{"formula": "beta1-AlCu3", "sg": "Fm-3m", "case": "Rh incorporated on the Cu sublattice (Rh_Cu) (next to 8 Cu), site fraction 1/24", "xc": "DFT-r2SCAN", "remark": "doubtful", "energy of substitution [eV]": -0.66}
{"formula": "Ti3Nb2Ru6Al", "sg": "Pmm2", "xc": "LAK", "remark": "doubtful: the average over energy may be far from the value at the Fermi level itself, and can even change the other way", "N(E) within ~0.4 eV of E_F [states/eV per atom]": 0.374}